First-principles data

With r²SCAN, we obtain for an O atom (bonded to 4 Zn; 3.10 Å from the defect) at an O vacancy holding two H (charge 0; as two H on metals; the missing O was bonded to 1 In, 1 Ga and 2 Zn; nearest metals In at 2.1 Å, Zn at 2.1 Å, Zn at 2.1 Å, Ga at 2.5 Å and Zn at 3.4 Å) in amorphous In-Ga-Zn oxide (In:Ga:Zn = 1:1:2) (remark: such values missed their lab check; a learned potential made the glass) a C_Q(¹⁷O) of -1.04 MHz and an electric field gradient asymmetry parameter of 0.12.